Simulation summary

hexagonal calcium tantalum nitride (CaTaN2) (space group P63/mmc) / DFT (r2SCAN) / volume: 12.0 Å³/atom
rhombohedral lanthanum aluminum sulfide (La9Al5S21) (space group R3) / DFT (r2SCAN) / calculated band gap: 2.83 eV